Simulation summary

the La2Sb (001) surface (Pnma, #62) (film thickness 21.0 Å) was studied in r²SCAN, where its average DOS within approximately ±0.2 eV of the Fermi level equals 1.105 states/eV per atom.